Simulation summary

[PBE] anion-first AlIn₃P₄/AlGa₃As₂Sb₂ interface with AlGa₃As₂Sb₂ under −0.5% strain (remark: positive if it keeps its carrier in the second material): CB offset = 0.323 eV
[DFT-HSE06] PbLaO₂Br (Cmcm): calculated bandgap energy = 3.80 eV
[DFT-PBE] Ba₃La₃Rh₁₁ intermetallic (P3m1), (0001) surface plane: surface energy per unit area = 0.23 J m⁻²
[PBEsol] TiN: the TiN(001) surface with 2 O and 1 H added, and 1 N removed, structure 1572a4: energy relative to the starting structure = 0.54 eV
[r2SCAN broken-symmetry total energies] NV⁻ center in diamond with 0.685% ¹³C under (−1.5, +1.5, 0)% strain: singlet-minus-triplet energy difference = 0.25 eV
[r2SCAN+rVV10] LaNi2Sn2 (P4/nmm): enthalpy of formation = -0.60 eV/atom
[HSE (33% exact exchange)] SnSe doped to 10^20.3 cm⁻³ with sodium and grown at 700 °C with the anion chemical potential a fraction 1 of the way from the anion-poor to the anion-rich limit: acceptor level measured from the valence-band edge = 0.00300 eV
[DFT-r2SCAN] natrite (soda ash): magnetization M = 0.00 μB/atom
[DFT-HSE06] Pb2CdF6 (Immm): calculated E_g (direct) = 5.50 eV
[DFT-r2SCAN] thulium copper germanide (Tm₃Cu₄Ge₄) (Immm) (remark: 4f levels left out): calculated bandgap energy = 0.00 eV
[DFT-r2SCAN] tungsten iron phosphide (WFeP₂) (P6₃/mmc): largest atom-resolved magnetic moment = 1.79 μB, saturation magnetic polarisation J_s = 0.00 T, absolute value of the spin polarization at E_F = 0.0 %, energetic preference for ferromagnetism over the lowest-lying alternative ordering = -13 meV per magnetic atom
[r2SCAN+rVV10] thorium nickel silicide (ThNiSi) (I4₁md), (101) surface plane, NM calculation: surface energy per unit area = 1.98 J m⁻²
[r2SCAN+D4] ThSbCl (P4/nmm): average volume per atom = 26.9 Å3/atom
[r2SCAN+rVV10] lanthanum borate (LaBO₃) (R-3c): enthalpy of formation = -3.31 eV/atom
[r2SCAN+rVV10] La2ThBi3 (Immm): average volume per atom = 35.3 Å3/atom
[r2SCAN+rVV10] AlHF₂ (Cc): magnetization M = 0.00 μB/atom